DFT results

Ga vacancy near the pseudomorphic Al0.25Ga0.75N/GaN(0001) interface, in GaN, 1.6 Å from interface 2 (GaN (000-1), N face, against Al0.25Ga0.75N), 4 N neighbours by DFT-HSE06 (remark: one site in one model; this method missed its lab check) => spacing of the (q/q−1) and (q+1/q) charge transition levels, U_eff = ε(q/q−1) − ε(q+1/q), at q = -1 0.48 eV, spacing of the (q/q−1) and (q+1/q) charge transition levels, U_eff = ε(q/q−1) − ε(q+1/q), at q = -2 0.41 eV
S substituting for O near the interface of amorphous HfO2 on single-layer MoS2, z = 1.2 Å into a-HfO2 (z = 0 at interface 1), bonding neighbors: 3 Hf by TASK (remark: one site in one model; includes a wider rearrangement of the stack; the same calculation in HSE06 missed its lab check) => spacing of the (q/q−1) and (q+1/q) charge transition levels, U_eff = ε(q/q−1) − ε(q+1/q), at q = +1 -0.31 eV
Si_C near the 4H-SiC(1-100)/SiO2 interface, 4-fold Si-coordinated site in 4H-SiC, 1.0 Å away from interface 2 by TASK (remark: one site in one model; its rebonding leaves an atom further out short of a bond; the same calculation in HSE06 missed its lab check) => spacing of the (q/q−1) and (q+1/q) charge transition levels, U_eff = ε(q/q−1) − ε(q+1/q), at q = +1 0.64 eV
As vacancy near the As-terminated In0.5Ga0.5As(001)/Al2O3 interface, 1.1 Å into the In0.5Ga0.5As from interface 1, the upper As-terminated (001) face of In0.5Ga0.5As against Al2O3, at a site bonded to 1 Al + 1 Ga + 1 In by DFT-HSE06 (remark: one site in one model; not converged with the cell's size; this method missed its lab check) => spacing of the (q/q−1) and (q+1/q) charge transition levels, U_eff = ε(q/q−1) − ε(q+1/q), at q = +2 -0.75 eV
interstitial Ga near the interface of amorphous SiO2 on amorphous InGaZnO4 (model 2), 2.3 Å into the amorphous SiO2 from interface 2, bonded to 5 O at charge +3, bonded to 1 O at charge +1 by HISS (remark: one site in one model; not converged with the cell's size; an unsure charge correction; its depth differs with its charge; the same calculation in HSE06 missed its lab check) => spacing of the (q/q−1) and (q+1/q) charge transition levels, U_eff = ε(q/q−1) − ε(q+1/q), at q = +2 -2.30 eV
an N vacancy near the interface of Al2SiO5 on GaN(0001), 0.8 Å into the GaN from interface 2, the N face, (000-1), of GaN against Al2SiO5, at a site bonded to 3 Ga + 1 Si by TASK (remark: one site in one model; includes a wider rearrangement of the stack; the same calculation in HSE06 missed its lab check) => spacing of the (q/q−1) and (q+1/q) charge transition levels, U_eff = ε(q/q−1) − ε(q+1/q), at q = +2 -0.13 eV, spacing of the (q/q−1) and (q+1/q) charge transition levels, U_eff = ε(q/q−1) − ε(q+1/q), at q = +1 2.89 eV, spacing of the (q/q−1) and (q+1/q) charge transition levels, U_eff = ε(q/q−1) − ε(q+1/q), at q = 0 0.00 eV, spacing of the (q/q−1) and (q+1/q) charge transition levels, U_eff = ε(q/q−1) − ε(q+1/q), at q = -1 0.82 eV
interstitial Cl near the interface of HfO2/SiO2 on Si(001) (model 2), 1.7 Å into the amorphous SiO2 from interface 4, the lower (001) face of Si against SiO2, bonded to 1 Si at charge +1, bonded to 1 Hf + 1 Si at charge -1 by DFT-r2SCAN (remark: one site in one model; its rebonding leaves an atom further out short of a bond; not converged with the cell's size; its depth differs with its charge; the same calculation in HSE06 missed its lab check) => spacing of the (q/q−1) and (q+1/q) charge transition levels, U_eff = ε(q/q−1) − ε(q+1/q), at q = 0 0.34 eV
extra O atom at an interstitial site near the amorphous Al2O3/amorphous InGa3Zn2O8 interface, 5.8 Å from interface 1 on the amorphous InGa3Zn2O8 side, 1 O neighbours at q = +2, 1 Ga, 2 In and 1 Zn neighbours at q = -2 by HISS (remark: one site in one model; the defect moves or rebonds away from this site; the same calculation in HSE06 missed its lab check) => spacing of the (q/q−1) and (q+1/q) charge transition levels, U_eff = ε(q/q−1) − ε(q+1/q), at q = +1 0.25 eV